crystal & symmetry & functional & result \\
\hline
triclinic C₃₀H₂₆N₁₂S₂ & P1̄ & DFT-HSE06 & calculated minimum vertical gap between the valence and conduction bands 1.17 eV; calculated SOC-corrected band gap 1.16 eV \\
RbKIn2Pb2 & P4mm & DFT-r2SCAN & unscreened intraband plasma energy 3.35 eV; smallest eigenvalue of the unscreened plasma frequency tensor 0.77 eV; lowest plasmon frequency 9.33 eV; αs (opaque sample) 51 %; daylight transmittance of a 10 nm film 33 %; width of the hyperbolic region 0.51 eV \\
monoclinic C₁₈H₁₇ClFNOS & P2₁ & r²SCAN+rVV10 & dNN(H–N) 1.01 angstrom; dNN(C–H) 1.08 angstrom; dNN(C–O) 1.22 angstrom; dNN(C–F) 1.34 angstrom; minimum C–C interatomic distance 1.38 angstrom; dNN(C–N) 1.39 angstrom \\
monoclinic Ag₄In₅ & C2/m & DFT-r2SCAN & n(Ag 4d) per atom summed over filled states 9.8; occupied Ag 4d band center relative to the Fermi level -5.29 eV; n(In 5s) per atom summed over filled states 1.3; occupied In 5s band center relative to the Fermi level -5.13 eV; n(In 5p) per atom summed over filled states 2.1; occupied In 5p band center relative to the Fermi level -3.38 eV \\